{"compound": "CaMg5Au2", "space_group": "Immm", "method": "r2SCAN meta-GGA", "states at Fermi level with spin-orbit coupling [per eV per atom]": 0.43}
{"compound": "Cs2Mn(SeO4)2·6H2O", "space_group": "P21/c", "method": "r2SCAN+U", "electron density of states mass [m_e]": 0.39, "effective density of conduction states at 300 K [per cm³]": 6.2e+18, "distance to the next conduction band of its spin [eV]": 0.53, "distance to the conduction bottom of the other spin [eV]": 0.06, "hole density of states mass [m_e]": 11, "effective density of valence states at 300 K [per cm³]": 8.8e+20}
{"compound": "Y2CuSn3", "space_group": "Fmmm", "method": "r2SCAN meta-GGA", "reflectance (450 nm) [%]": 51, "reflectance (550 nm) [%]": 57, "reflectance (633 nm) [%]": 60, "reflectance (650 nm) [%]": 60}
{"compound": "monoclinic KTl2RhBr6", "space_group": "P21/c", "method": "r2SCAN+rVV10", "energy above hull [meV/atom]": 39, "cohesive energy [eV/atom]": 3.00, "density [g/cm³]": 5.54, "formation energy with spin-orbit coupling [eV/atom]": -0.933}
{"compound": "orthorhombic YCuO3", "space_group": "Pnma", "method": "r2SCAN meta-GGA", "bulk over shear modulus": 2.11, "longitudinal sound speed [km/s]": 6.22, "transverse sound speed [km/s]": 3.35, "mean sound speed [km/s]": 3.74, "Debye temperature [K]": 497, "minimum lattice thermal conductivity [W/(m K)]": 1.4}
{"compound": "tetragonal FeRh3Ga2", "space_group": "P4/mmm", "method": "r2SCAN meta-GGA", "unscreened plasma energy of free electrons [eV]": 4.29, "least unscreened plasma energy over polarisations [eV]": 3.75, "lowest plasmon [eV]": 19.24, "sunlight absorbed by an opaque piece [%]": 47, "daylight through a 10 nm film [%]": 19, "width of hyperbolic range [eV]": 0.00}
{"compound": "tetragonal Cu3PSe4", "space_group": "I-42m", "method": "r2SCAN shifted to the HSE06 gap", "calculated onset above band gap [eV]": 0.08, "onset of direct absorption at 10 per μm [eV]": 1.57, "direct absorption at 589 nm [per μm]": 32, "efficiency of an ideal solar cell 0.5 μm thick by direct absorption [%]": 28.3}
{"compound": "ErFe4B", "space_group": "P6/mmm", "method": "r2SCAN meta-GGA", "plasma frequency [eV]": 3.40, "rms Fermi velocity [×10⁵ m/s]": 3.94, "resistivity times mean free path [×10⁻¹⁶ Ω m²]": 19.3, "lowest plasma frequency [eV]": 2.72, "highest plasma frequency [eV]": 4.44, "resistivity times mean free path along best axis [×10⁻¹⁶ Ω m²]": 14.1}
{"compound": "monoclinic Ir3PtGe4", "space_group": "Pm", "method": "r2SCAN meta-GGA", "electrons per atom (filled shells, Ir 5d)": 8.1, "band centre from the Fermi level (filled shells, Ir 5d) [eV]": -2.95, "electrons per atom (filled shells, Pt 5d)": 8.9, "band centre from the Fermi level (filled shells, Pt 5d) [eV]": -3.89, "electrons per atom (filled shells, Ge 4s)": 1.4, "band centre from the Fermi level (filled shells, Ge 4s) [eV]": -9.30}
{"compound": "monoclinic Sc2Pt2Ga", "space_group": "C2/c", "method": "r2SCAN meta-GGA", "states at the Fermi level [per eV per atom]": 0.56}
{"compound": "Ba2CuZn6Al", "space_group": "R-3m", "method": "r2SCAN meta-GGA", "resistivity times mean free path along worst axis [×10⁻¹⁶ Ω m²]": 22.3}
{"compound": "MgPt6Cu", "space_group": "Fm-3m", "method": "r2SCAN meta-GGA", "field gradient Vzz (Mg) [×10²¹ V/m²]": 0.00, "field gradient Vzz (Cu) [×10²¹ V/m²]": 0.00}